RPBE//rev-vdW-DF2 gives SiH2Cl2* dissociation into SiHCl2* and H* on the Si-terminated (112) surface of tetragonal WSi2 with 18.5 preadsorbed W atoms per nm² (1.24 nm² cell) (remark: the layer is metastable; only an estimate, as no saddle converged; a reactant or product has no intact minimum; it binds differently on the clean surface; further bonds break past the saddle) a ΔE_a,app (covered − clean), with gas-phase reference states of -3.22 eV. r2SCAN+rVV10//rev-vdW-DF2 gives the reaction Ir(CH2CHCHCH2)(Cp)* → Ir(CH2CHCHCH2)* + (Cp)* on Ir(211) precovered with 1.6 (Cp) per nm² (1.82 nm² cell) (remark: the same calculation in rev-vdW-DF2 missed its lab check on clean surfaces' barriers; the barrier may be too high, as the path starts above the reactants' lowest state; the clean surface was searched harder than the layer; DFT didn't follow the whole path; the clean surface's value is doubtful; it binds differently on the clean surface) a ΔE_a,app (covered − clean), with gas-phase reference states of 2.32 eV. r2SCAN+rVV10//rev-vdW-DF2 gives the surface reaction MoO2F2_ads → MoOF2_ads + O_ads on Mo(110) with 14.3 × 10¹⁴ cm⁻² of preadsorbed Zn (1.12 nm² cell) (remark: the same calculation in rev-vdW-DF2 missed its lab check on clean surfaces' barriers; the barrier may be too high, as the path starts above the reactants' lowest state; the clean surface was searched harder than the layer) a ΔE_a,app (covered − clean), with gas-phase reference states of 4.37 eV. r2SCAN+rVV10//rev-vdW-DF2 gives Si2Cl6* scission to SiCl2SiCl3* + Cl* over Ni-terminated δ-phase Ni2Si (100) (lattice axes b < a < c) carrying 1.9 preadsorbed PF3 per nm² (1.05 nm² cell) (remark: the same calculation in rev-vdW-DF2 missed its lab check on clean surfaces' barriers; the clean surface's value is doubtful) a ΔE_a,app (covered − clean), with gas-phase reference states of -0.05 eV. rev-vdW-DF2 predicts that the reaction Ru(Me-amd)2(CO)2* → Ru(CH3NC(CH3)NCH2)(Me-amd)(CO)2* + H* on Ru(0001) precovered with 7.5 O per nm² (1.59 nm² cell, Me-amd: N,N'-dimethylacetamidinate) (remark: this method missed its lab check on clean surfaces' barriers; the clean surface was searched harder than the layer) has a ΔE_a,app (covered − clean), with gas-phase reference states of 1.26 eV. optB88-vdW//rev-vdW-DF2 predicts that the reaction AlH3(N(CH3)3)* → AlH2(N(CH3)3)* + H* on Al-terminated RuAl(100) precovered with 1.9 dmbd per nm² (1.61 nm² cell, dmbd: 2,3-dimethylbutadiene) (remark: the same calculation in rev-vdW-DF2 missed its lab check on clean surfaces' barriers; the clean surface's cell may differ in width) has a ΔE_a,app (covered − clean), with gas-phase reference states of 0.21 eV. RPBE//rev-vdW-DF2 predicts that the reaction Si3H8* → SiH3SiHSiH3* + H* on Si-terminated Mo3Si(110) precovered with 8.9 Si per nm² (1.35 nm² cell) (remark: the barrier may be too low, as DFT didn't follow the whole path; it binds differently on the clean surface) has a ΔE_a,app (covered − clean), with gas-phase reference states of 1.41 eV. RPBE//rev-vdW-DF2 gives the reaction Ni(CH2CHCH2)(Cp)* → Ni(Cp)* + CH2CHCH2* on Ni/Si-terminated NiSi(111) precovered with 2.6 N(CH3)2 per nm² (1.16 nm² cell) (remark: the barrier may be too high, as the path starts above the reactants' lowest state; the layer rearranges into a higher form than its reference, and a lower one may exist; it binds differently on the clean surface) a ΔE_a,app (covered − clean), with gas-phase reference states of 1.97 eV. rev-vdW-DF2 predicts that the reaction Ni(iPr-amd)2* → Ni(iPr-amd)* + iPr-amd* on Al/Ni-terminated NiAl(110) precovered with 3.0 C2H5 per nm² (1.64 nm² cell, iPr-amd: N,N'-diisopropylacetamidinate) (remark: this method missed its lab check on clean surfaces' barriers; the surface itself rearranges; the clean surface was searched harder than the layer; DFT didn't follow the whole path; it binds differently on the clean surface) has a ΔE_a,app (covered − clean), with gas-phase reference states of 0.92 eV. rev-vdW-DF2 predicts that the transfer of one hydrogen atom from AlH(CH3)2* to the surface, leaving Al(CH3)2*, on Al3Sc(111) (Al/Sc-terminated, 4.3 preadsorbed N(CH3)2/nm²) (1.16 nm² cell) (remark: this method missed its lab check on clean surfaces' barriers; it binds differently on the clean surface) has a ΔE_a,app (covered − clean), with gas-phase reference states of 0.27 eV. r2SCAN+rVV10//rev-vdW-DF2 gives SiH3CH3* → SiH2CH3* + H* on Si-terminated C54-TiSi2(111) with preadsorbed CH3 at 10.3 nm⁻² (1.36 nm² cell) (remark: the same calculation in rev-vdW-DF2 missed its lab check on clean surfaces' barriers; the layer has a lower arrangement that the search missed; the barrier may be too high, as the path starts above the reactants' lowest state; the surface itself rearranges; counts from the reactant's rearranged layer; may include a further rebuilding of the surface; it binds differently on the clean surface; the clean surface's value is doubtful) a ΔE_a,app (covered − clean), with gas-phase reference states of 2.50 eV. RPBE//rev-vdW-DF2 gives the reaction Rh(CH2CHCH2)(CO)2* → Rh(CO)2* + CH2CHCH2* on Si-terminated MnP-type RhSi(011) (axes b < a < c) precovered with 3.8 CH2CHCH2 per nm² (1.58 nm² cell) (remark: the layer has a lower arrangement that the search missed; the saddle has no imaginary mode on a rigid slab; the surface itself rearranges) a ΔE_a,app (covered − clean), with gas-phase reference states of 2.31 eV. rev-vdW-DF2 predicts that the reaction NbI5* → NbI4* + I* on Si-terminated NbSi2(10-12) precovered with 6.5 CH3 per nm² (1.53 nm² cell) (remark: this method missed its lab check on clean surfaces' barriers; the barrier may be far too high, as the path may not begin at the reactant's lowest pose; the surface itself rearranges; the layer rearranges into a higher form than its reference, and a lower one may exist; may include a further rebuilding of the surface; it binds differently on the clean surface) has a ΔE_a,app (covered − clean), with gas-phase reference states of 4.29 eV. RPBE//rev-vdW-DF2 predicts that the reaction Rh(EtCp)(cod)* → Rh(EtCp)* + cod* on Rh(211) precovered with 7.9 O per nm² (1.78 nm² cell, cod: 1,5-cyclooctadiene) (remark: the layer rearranges into a higher form than its reference, and a lower one may exist; the clean surface was searched harder than the layer; DFT didn't follow the whole path; it binds differently on the clean surface; the clean surface's value is doubtful) has a ΔE_a,app (covered − clean), with gas-phase reference states of 1.69 eV. rev-vdW-DF2 gives the dissociation SiHCl3* → SiCl3* + H* on the mixed Ru/Si-terminated RuSi(110) surface (CsCl structure) precovered with 16.5 Ru atoms per nm² (0.97 nm² cell) (remark: this method missed its lab check on clean surfaces' barriers; the program warned about an electronic state; the clean surface's value is doubtful; the saddle is mainly another motion than the bond's breaking) a ΔE_a,app (covered − clean), with gas-phase reference states of -0.24 eV. optB88-vdW//rev-vdW-DF2 gives SiH3Cl(ads) → SiH2Cl(ads) + H(ads) on Me-amd-precovered (3.2 nm⁻²) Co/Si-terminated CoSi(100) (1.56 nm² cell, Me-amd: N,N'-dimethylacetamidinate) (remark: the same calculation in rev-vdW-DF2 missed its lab check on clean surfaces' barriers; the layer has a lower arrangement that the search missed; the surface itself rearranges; the layer rearranges into a higher form than its reference, and a lower one may exist; the clean surface's cell may differ in width) a ΔE_a,app (covered − clean), with gas-phase reference states of 0.67 eV. optB88-vdW//rev-vdW-DF2 gives the reaction Si2Cl6* → 2 SiCl3* on Si-terminated tetragonal MoSi2(112) precovered with 3.0 (Cp) per nm² (1.65 nm² cell) (remark: the same calculation in rev-vdW-DF2 missed its lab check on clean surfaces' barriers; the surface itself rearranges; the layer rearranges into a higher form than its reference, and a lower one may exist; the search may have missed a lower arrangement of the layer; the clean surface's value is doubtful; DFT didn't follow the whole path; the clean surface's cell may differ in width; further bonds break past the saddle) a ΔE_a,app (covered − clean), with gas-phase reference states of 1.26 eV. optB88-vdW//rev-vdW-DF2 predicts that the transfer of one chlorine atom from AlCl3* to the surface, leaving AlCl2*, on RhAl(110) (Al/Rh-terminated, 3.0 preadsorbed CH2CHCH2/nm²) (1.01 nm² cell) (remark: the same calculation in rev-vdW-DF2 missed its lab check on clean surfaces' barriers; the clean surface's value is doubtful) has a ΔE_a,app (covered − clean), with gas-phase reference states of 0.31 eV. r2SCAN+rVV10//rev-vdW-DF2 gives the reaction SiH4* + Cl* → SiH3* + HCl* on Si-terminated PtSi(011) (axes b < a < c) precovered with 6.3 Cl per nm² (1.58 nm² cell) (remark: the same calculation in rev-vdW-DF2 missed its lab check on clean surfaces' barriers; only an estimate, as no saddle converged) a ΔE_a,app (covered − clean), with gas-phase reference states of 0.98 eV. r2SCAN+rVV10//rev-vdW-DF2 predicts that the reaction CoCp(CO)2* → Co(CO)2* + (Cp)* on Si-terminated CoSi2(111) precovered with 3.4 (Cp) per nm² (1.49 nm² cell) (remark: the same calculation in rev-vdW-DF2 missed its lab check on clean surfaces' barriers; the barrier may be far too high, as the path may not begin at the reactant's lowest pose; the layer rearranges into a higher form than its reference, and a lower one may exist; the search may have missed a lower arrangement of the layer; DFT didn't follow the whole path; it binds differently on the clean surface; the clean surface's value is doubtful) has a ΔE_a,app (covered − clean), with gas-phase reference states of 2.14 eV. r2SCAN+rVV10//rev-vdW-DF2 predicts that I transfer to the surface (AlI3* → AlI2* + I*) on the Al-terminated Al3Ti(110) slab with a preadsorbed Cl layer of 10.0 atoms nm⁻² (1.4 nm² cell) (remark: the same calculation in rev-vdW-DF2 missed its lab check on clean surfaces' barriers; the layer has a lower arrangement that the search missed; the surface itself rearranges; may include the slab's own magnetism; may include a further rebuilding of the surface; it binds differently on the clean surface) has a ΔE_a,app (covered − clean), with gas-phase reference states of 2.93 eV. rev-vdW-DF2 gives the reaction Ti(N(CH3)2)2Cl2* → Ti(N(CH3)2)Cl2* + N(CH3)2* on Al-terminated γ-TiAl(110) precovered with 7.3 Cl per nm² (1.37 nm² cell) (remark: this method missed its lab check on clean surfaces' barriers; the layer has a lower arrangement that the search missed; the surface itself rearranges; counts from the reactant's rearranged layer; the top may be too high, as its layer is in a higher form than the reactant's; the search may have missed a lower arrangement of the layer; may include a further rebuilding of the surface; the layer is metastable; it binds differently on the clean surface) a ΔE_a,app (covered − clean), with gas-phase reference states of 1.59 eV. r2SCAN+rVV10//rev-vdW-DF2 predicts that the surface step Si3H8* + Cl* → SiH3SiH2SiH2* + HCl* on the Si-terminated NiSi2(111) surface carrying 8.7 preadsorbed Cl per nm² (1.15 nm² cell) (remark: the same calculation in rev-vdW-DF2 missed its lab check on clean surfaces' barriers; the barrier may be too high, as the path starts above the reactants' lowest state; the surface itself rearranges; the layer rearranges into a higher form than its reference, and a lower one may exist; only an estimate, as no saddle converged) has a ΔE_a,app (covered − clean), with gas-phase reference states of 2.62 eV.